compound	space group	method	result
Ag3Sc3HfS8	C2/m	r²SCAN + SOC	VB spin splitting 0.00 meV; valence-band spin-splitting strength α_v 0.00 eV Å; spin-orbit-induced spin splitting in the conduction band 0.00 meV; spin-splitting strength α in the conduction band 0.00 eV Å
Cu3Au3Zn2	Immm	DFT (r2SCAN)	EFG tensor eigenvalue V_zz for Zn -1.95 ×10²¹ V/m²; η of the EFG at Zn 0.12; Zn NQCC (absolute value) 5.75 MHz; highest Zn NQR frequency 1.72 MHz
La2YbPdPt2Sn3	Amm2	DFT (r2SCAN)	DOS(E_F) (with SOC) 0.90 per eV per atom
La2ZnMnO6	R-3	r²SCAN+U	largest magnetic moment from the spin density integrated over an atomic sphere 2.61 μ_B